According to HSE06 on r²SCAN geometries, an O atom (bonded to 3 Zn; 2.30 Å from the defect) at interstitial H (charge +1; as a hydroxyl; nearest metals Ga at 2.4 Å, Zn at 2.6 Å, Zn at 2.7 Å, In at 2.7 Å and Ga at 3.0 Å) in amorphous In-Ga-Zn oxide (In:Ga:Zn = 2:1:3) (remark: such values missed their lab check; a learned potential made the glass) has an oxygen-17 quadrupolar coupling C_Q of 3.74 MHz.
According to HSE06 on r²SCAN geometries, an O atom (of a hydroxyl; neighbours Ga at 1.86 Å (which has 4 O), Ga at 1.95 Å (5 O); H at 1.009 Å; 1.01 Å from the defect) at interstitial H (charge +1; as a hydroxyl; nearest metals Ga at 2.4 Å, Ga at 2.4 Å, Ga at 2.6 Å, Ga at 2.7 Å and Ga at 3.4 Å) in Ga₂O₃ with an amorphous structure (remark: such values missed their lab check; a learned potential made the glass) has an oxygen-17 quadrupolar coupling C_Q of 5.61 MHz and an asymmetry parameter η of the electric field gradient tensor of 0.56.
At the DFT-r2SCAN level, an O atom (bonded to 2 In and 2 Ga; to 1 In and 2 Ga without the defect; 2.84 Å from the defect) at interstitial H (charge -1; as H on metal; nearest metals Ga at 1.8 Å, In at 2.0 Å, In at 2.1 Å, Ga at 3.0 Å and Ga at 3.6 Å) in In-Ga-O in the amorphous phase (In:Ga at. ratio 1:2) (remark: such values missed their lab check; a learned potential made the glass; usually not the lowest form at this charge) shows an oxygen-17 quadrupolar coupling C_Q of -2.29 MHz and an asymmetry parameter η of the electric field gradient tensor of 0.84.
At the HSE06 on r²SCAN geometries level, an O atom (bonded to 3 In and 1 Zn; 2.98 Å from the defect) at an O vacancy holding two H (charge 0; as two H on metals; the missing O was bonded to 3 In; nearest metals In at 1.9 Å, In at 2.3 Å, In at 2.4 Å, Zn at 3.2 Å and Zn at 3.3 Å) in In-Zn-O in the amorphous phase (In:Zn at. ratio 1:1) (remark: such values missed their lab check; a learned potential made the glass; includes a lasting rearrangement of the glass) shows an oxygen-17 quadrupolar coupling C_Q of -2.60 MHz.
At the r²SCAN with semicore states level, an O atom (bonded to 3 In and 1 Ga at 1.84 to 2.36 Å) in amorphous In-Ga-Zn oxide (In:Ga:Zn = 10:1:1) (defect-free, quenched sample 7) (remark: such values missed their lab check; a learned potential made the glass) shows an oxygen-17 quadrupolar coupling C_Q of -2.24 MHz.
At the DFT-r2SCAN level, an O atom (bonded to 1 Ga and 3 Zn; 3.60 Å from the defect) at interstitial H (charge -1; as H on metal; nearest metals Zn at 1.6 Å, Zn at 1.6 Å, Ga at 3.0 Å, Zn at 3.5 Å and Zn at 3.6 Å) in Ga-Zn-O in the amorphous phase (Ga:Zn at. ratio 1:2) (remark: such values missed their lab check; a learned potential made the glass; usually not the lowest form at this charge; includes a lasting rearrangement of the glass) shows an oxygen-17 quadrupolar coupling C_Q of -2.72 MHz and an asymmetry parameter η of the electric field gradient tensor of 0.49.
According to LAK on r²SCAN geometries, an O atom (bonded to 2 In and 1 Ga; 3.99 Å from the defect) at an O vacancy with one H 4.1 Å away (charge -1; as H on metal; the missing O was bonded to 1 In and 2 Ga; the metals nearest to the vacant site are In at 1.6 Å, In at 1.6 Å, In at 2.9 Å, In at 3.2 Å and Ga at 3.5 Å) in In-Ga-O in the amorphous phase (In:Ga at. ratio 2:1) (remark: such values missed their lab check; a learned potential made the glass; metals trap two of the electrons, and in HSE06 such forms are almost never as stable as charge +1) has an oxygen-17 quadrupolar coupling C_Q of 5.12 MHz.
At the LAK on r²SCAN geometries level, an O atom (bonded to 1 In and 2 Ga at 1.85 to 2.02 Å) in In-Ga-O in the amorphous phase (In:Ga at. ratio 1:5) (melt-quench model no. 8, without defects) (remark: such values missed their lab check; a learned potential made the glass) shows an oxygen-17 quadrupolar coupling C_Q of 5.04 MHz.